Simulation summary

Within r²SCAN+rVV10 and r²SCAN, monoclinic AgCuGa2Te2Se2 [No. 5] (remark: signs depend on the cell's orientation) is found to have a piezoelectric strain constant d14 of 0.0 pC/N, a piezoelectric strain constant d16 of 1.8 pC/N, a piezoelectric strain constant d21 of -1.2 pC/N, a piezoelectric strain constant d22 of 0.4 pC/N, a piezoelectric strain constant d23 of 0.7 pC/N and a piezoelectric strain constant d25 of 1.0 pC/N.
gamma-Si3N4 [Fd-3m] (at 600 K) was studied in r²SCAN, where its κ_lat equals 44 W/mK, its isotopically pure lattice thermal conductivity equals 44 W/mK, its phonon thermal conductivity κ_ph in grains of size 100 nm equals 25 W/mK, its phonon thermal diffusivity equals 10 mm²/s, its ρc_v equals 4.17 MJ/(m³ K) and its anharmonic phonon line width in % of frequency (heat-capacity-weighted average) equals 0.77.
Within r²SCAN+U and HSE06, MnP2O6 [C2/c] is found to have a static dielectric constant of 6.3.
rhombohedral ordered Hf0.5Ti0.5N [No. 166] was studied in r²SCAN, where its intrinsic resistivity at 300 K equals 22.0 uOhm cm.
Electrons in the conduction band of double perovskite Ca2GaTaO6 was studied in HSE06+SOC, where its 600 K Seebeck coefficient when doped to 1e+18 carriers per cubic centimeter equals -732 μV K⁻¹, its 600 K Seebeck coefficient when doped to 1e+19 carriers per cubic centimeter equals -534 μV K⁻¹, its 600 K Seebeck coefficient when doped to 1e+20 carriers per cubic centimeter equals -340 μV K⁻¹ and its 600 K Seebeck coefficient when doped to 1e+21 carriers per cubic centimeter equals -166 μV K⁻¹.
β-potassium silyl was studied in r²SCAN, where its strongest infrared line wavenumber equals 1866 cm-1, its integrated intensity of the strongest infrared absorption band equals 1466 km/mol, its sum of IR intensities equals 4085 km/mol and its highest longitudinal-optic (LO) polar mode frequency equals 2000 cm-1.
Holes in rhombohedral CsZn2(BO3)Cl2 [No. 155] was studied in HSE06+SOC, where its 600 K Seebeck coefficient when doped to 1e+18 carriers per cubic centimeter equals 729 μV K⁻¹, its 600 K Seebeck coefficient when doped to 1e+19 carriers per cubic centimeter equals 530 μV K⁻¹, its 600 K Seebeck coefficient when doped to 1e+20 carriers per cubic centimeter equals 332 μV K⁻¹ and its 600 K Seebeck coefficient when doped to 1e+21 carriers per cubic centimeter equals 136 μV K⁻¹.
Within r²SCAN, the In 3d core level of Au3In2 [P-3m1] (reference: indium, in space group 139) is found to have a binding energy relative to the Fermi level of 444.03 eV, a XPS chemical shift of 0.13 eV, an initial-state CLS of 0.06 eV and a final-state relaxation component of ΔBE of 0.08 eV.
trigonal TiNb3Ga2C2 [No. 156] was studied in r²SCAN, where its phonon cutoff energy equals 81 meV.
CuMg2InS4 [I-42m] was studied in r²SCAN, where its Raman shift Δν̃ of the most intense peak equals 275 cm-1, its area percentage of the strongest Raman peak equals 40, its Raman efficiency (strongest line) equals 2900 ×10⁻⁹ per cm per sr, its Raman efficiency (total) equals 7200 ×10⁻⁹ per cm per sr and its mean optical dielectric constant equals 5.42.
orthorhombic Cs2LiNd(BO3)2 [No. 57] was studied in r²SCAN, where its highest longitudinal-optic (LO) polar mode frequency equals 1358 cm-1.
TlScSe2 [R-3m] was studied in r²SCAN+rVV10, where its mass-specific isochoric heat capacity at 298 K equals 0.236 J/g·K.